Task: estimate the r2SCAN+rVV10 result for Lu6WO12 (space group R-3).
Answer: elongation of the equilibrium shape 1, flatness of the equilibrium shape 1.16, share of the equilibrium shape on its main form of face 60 %, mean surface energy of the equilibrium shape 1.303 J/m², formation energy of a 5 nm particle -3.513 eV per atom and sphericity of the equilibrium shape 0.87

Q: What does r2SCAN give for LaMoO3 (space group Pnma)?
A: The bulk modulus is 182 GPa.

Q: What does HSE06 give for GaCdAsS (space group R3m)?
A: The volume is 24 Å³ per atom.

Q: What does r2SCAN give for double perovskite IrSm$_2$LiO$_6$(10-1)?
A: The surface energy is 1.3 J/m².

Task: estimate the r2SCAN result for LiCaP (space group Pnma).
Answer: energy of the cheapest swap of two unlike atoms 1.34 eV

Task: estimate the r2SCAN result for the (11-1) surface of La2Ir2Ga (space group C2/c).
Answer: surface energy 1.0 J/m²

Q: What does r2SCAN give for θ-Ni2Si (space group P63/mmc)?
A: The elongation of the equilibrium shape is 1.01, the flatness of the equilibrium shape is 1, the share of the equilibrium shape on its main form of face is 38 %, the mean surface energy of the equilibrium shape is 1.93 J/m², the formation energy of a 5 nm particle is -0.318 eV per atom and the sphericity of the equilibrium shape is 0.96.

Task: estimate the optB86b-vdW result for TiNbS4 (space group C2/m).
Answer: density 3.93 g/cm³, energy above competing phases 23 meV/atom and states at Fermi level 0.39 per eV per atom

Task: estimate the PBEsol result for Nb$_8$Ti$_7$YC$_{16}$ (space group P-1).
Answer: net moment 0.0 μB per atom

Q: What does r2SCAN give for interstitial Be in VMoC (space group P3m1)?
A: The change of the cell's net moment with one Be atom added is 0.00 μB.

Task: estimate the r2SCAN result for In$_2$Cu$_2$SeS$_3$ (space group C2).
Answer: energy of formation -0.6 eV per atom

Task: estimate the HSEsol result for Ag11CuAl12Se12S12 (space group P1).
Answer: computed band gap with spin-orbit coupling 2.56 eV, density 4.56 g/cm³ and energy above competing phases 8 meV/atom

Q: What does revTPSS give for InAg$_6$Sr$_2$ (space group P-3m1)?
A: The density is 7.71 g/cm³ and the states at Fermi level is 0.45 per eV per atom.

Task: estimate the r2SCAN result for ZnCu$_4$Ni$_3$(31-1) (space group C2/m) (remark: on (31−1), N next to Ni, H to Cu and Ni).
Answer: energy of NH3's fragments side by side in r2SCAN -0.80 eV

Task: estimate the RPBE result for CuTeSe(100) (space group P2$_1$3).
Answer: adsorption energy of CO by RPBE -0.10 eV

Q: What does r2SCAN+D4 give for GeSb$_2$Se$_4$ (space group R-3m)?
A: The density is 5.81 g/cm³ and the energy above competing phases is 33 meV/atom.

Task: estimate the r2SCAN result for Al$_2$CTe (space group I-42d).
Answer: computed band gap 1.1 eV

Q: What does r2SCAN give for Pd$_5$Tb$_2$Li(100) (space group I4/mmm)?
A: The work function is 3.6 eV.

Task: estimate the HSE06 result for La$_2$CaGeO$_6$ (space group R-3).
Answer: computed band gap 6.3 eV

Q: What does r2SCAN+rVV10 give for Sr$_2$CN$_2$F$_2$(01-11) (space group P-3m1)?
A: The surface energy is 0.5 J/m².

Task: estimate the an estimate of Ce³⁺'s light (r2SCAN+U ΔSCF and a learned potential's force constants, scaled to measurement) result for Sr$_2$CaP$_2$O$_8$ (space group R-3m).
Answer: estimated energy of Ce³⁺'s 5d-4f emission 3.85 eV

Q: What does r2SCAN give for WNa$_6$N$_4$ (space group P4$_2$/nmc)?
A: The net moment is 0.0 μB per atom.

Task: estimate the RPBE result for Ti$_3$ScN$_4$(001) (space group Cmmm).
Answer: adsorption energy of N by RPBE -1.50 eV

Task: estimate the r2SCAN result for Ir$_3$Fe$_5$ (space group Cmmm).
Answer: shear modulus 115 GPa and Young's modulus 296 GPa

Task: estimate the r2SCAN+rVV10 result for AlScY (space group Cmcm).
Answer: shear modulus 42 GPa and Young's modulus 103 GPa

Task: estimate the r2SCAN result for Pd$_4$GeSi(114) (space group Pnma).
Answer: surface energy 1.4 J/m²

Task: estimate the r2SCAN result for Cd$_2$Hg$_3$ (space group Fdd2).
Answer: density 11.01 g/cm³, energy above competing phases 14 meV/atom, cohesive energy 0.69 eV/atom and states at Fermi level 0.31 per eV per atom

Task: estimate the HSE06 result for MgBe2P2 (space group P-3m1).
Answer: computed band gap 1.3 eV

Task: estimate the r2SCAN+rVV10 result for the (01-12) surface of IrF3 (space group R-3c) (remark: about 0.4 eV less on a face of like energy).
Answer: semilocal electron affinity 5.74 eV and semilocal ionisation energy 7.47 eV

Task: estimate the r2SCAN+rVV10 result for Th5Ge4As (space group I4/m).
Answer: elongation of the equilibrium shape 1, flatness of the equilibrium shape 1, mean surface energy of the equilibrium shape 1.10 J/m², formation energy of a 5 nm particle -0.777 eV per atom and sphericity of the equilibrium shape 0.81

Task: estimate the r2SCAN result for Ce$_3$SiI$_3$ (space group I4$_1$32).
Answer: volume 36 Å³ per atom

Task: estimate the PBEsol result for Co at infinite dilution in Hf$_3$C$_2$N (space group P-3m1).
Answer: heat of solution of Co 2.23 eV, heat of solution of Co at saturation 2.71 eV and change of volume by one atom of Co 8.9 Å³